Computed values

Task: estimate the LDA result for W2S3Se (P-3m1).
Answer: calculated minimum direct energy gap 1.667 eV

Task: estimate the HSE06@PBE result for InAl3O6 (R3) (+1% equibiaxial strain in (0001)).
Answer: calculated minimum direct energy gap 5.375 eV